Formula, Symmetry, System, Theory, Remark, Result
GaN, -, "iron substitutional on gallium, charge 0, spin 5/2, about C3v symmetry, nucleus: N with 3 Ga at 1.94 to 1.95 Å and 1 Fe at 1.96 Å, 1.96 Å from the atom with the most spin, mean of 3 alike", DD-PBE0 on HSE06 geometries, -, isotropic hyperfine parameter A_iso of ¹⁴N 4.63 MHz; ¹⁴N anisotropic hyperfine constant b (A∥ = a + 2b) 1.02 MHz; e²Qq/h (¹⁴N) -0.77 MHz; net spin within the atom's Voronoi cell 0.173 electrons
hexagonal MoC, P-6m2, γ-line for a rigid shift of 1/3[11-20] on the (0001) plane, r²SCAN, -, "length of the slip vector, b 2.912 Å"
amorphous Ta2O5 with 4.7 OH per nm², -, "reaction O-H* + Hf(NMe2)4 → O-Hf(NMe2)3* + HNMe2 (Hf(NMe2)4 = tetrakis(dimethylamido)hafnium) at a full inhibitor layer of (dimethylamino)trimethylsilane (bound by SiMe3(NMe2) + H* → SiC3H9* + C2H7N; 3.9 per nm²), 1.27 nm² cell, gas at 10 Pa", transition-state theory on ωB97M-V//r²SCAN+rVV10, "not checked against measurements; from a constrained structure, not a true saddle; one patch of a glass that a learned potential made; the final products' energy is unknown; the slab has a lower form; with estimated vibrations", "log10 of net reaction events per site per second at 150 °C, disregarding competing reactions -60.9; log10 of net reaction events per site per second at 250 °C, disregarding competing reactions -50.5; log10 of net reaction events per site per second at 350 °C, disregarding competing reactions -43.5"
"(La,Y):ZrO2, tetragonal P42/nmc, 3.12% La plus 3.12% Y cation-site substitution with compensating vacancies on 1.56% of O sites", -, "zero stress, one Zr30LaYO63 special quasirandom structure (SQS)", r²SCAN+rVV10, -, V per cation 33.98 Å^3